When a Pdᵢ center in ferroelectric lithium metaniobate is calculated with DFT-r2SCAN (remark: the guest may have taken a host atom's site), the Bader charge of the Pd atom in charge state +4 is 1.52 e, the Bader charge of the Pd atom in charge state +3 is 1.30 e, the Bader charge of the Pd atom in charge state +2 is 1.07 e and the Bader charge of the Pd atom in charge state 0 is 0.34 e. When a Pdᵢ center in orthorhombic diantimony triselenide is calculated with r²SCAN+rVV10, the Bader charge of the Pd atom in charge state +4 is 0.22 e, the Bader charge of the Pd atom in charge state +2 is 0.10 e, the Bader charge of the Pd atom in charge state 0 is -0.12 e and the Bader charge of the Pd atom in charge state -2 is -0.28 e. We ran DFT-r2SCAN on Pd on Si's site in Si2CN4 in Aea2 and found that its Bader charge of the Pd atom in charge state +1 is 1.16 e, its Bader charge of the Pd atom in charge state 0 is 1.12 e, its Bader charge of the Pd atom in charge state -1 is 1.01 e, its Bader charge of the Pd atom in charge state -2 is 0.82 e, its Bader charge of the Pd atom in charge state -3 is 0.47 e and its Bader charge of the Pd atom in charge state -4 is -0.07 e.